Q: What does r²SCAN give for defect chalcopyrite Ga2CdSe4?
A: The density is 5.16 g/cm³, the decomposition energy (negative if stable) is -19 meV per atom and the atomisation energy per atom is 3.16 eV atom⁻¹.
In experiments on it, the density is 5.32 g/cm³ (defect chalcopyrite).

Task: estimate the r²SCAN result for Zr5Mg (space group R3m).
Answer: total magnetic moment per atom 0.00 Bohr magnetons per atom

Task: estimate the DD-RSH-CAM with spin-orbit coupling result for BaZn2P2 (space group Pnma).
Answer: calculated bandgap 0.94 eV

Q: What does GGA-PBE give for AlB2-type ZrB2 (space group P6/mmm)?
A: The total magnetic moment per atom is 0.00 Bohr magnetons per atom.

Task: estimate the r²SCANh result for O1-CoO2 (space group P-3m1).
Answer: Eg (r2SCANh) 1.71 eV and r²SCANh direct–fundamental gap difference 0.29 eV

Q: What does r²SCAN give for LuPbLiO4 (space group Cc)?
A: The V/N is 12.1 Å³ per atom.

Task: estimate the r²SCAN+U result for Sn2FeFrO6 (space group P-1).
Answer: calculated direct gap Eg^dir 2.65 eV

Task: estimate the r²SCAN result for Co2SbTe (space group P-6m2).
Answer: self-consistent r2SCAN energy-product limit 37 kJ/m³ and μ_0M (r2SCAN) 0.43 T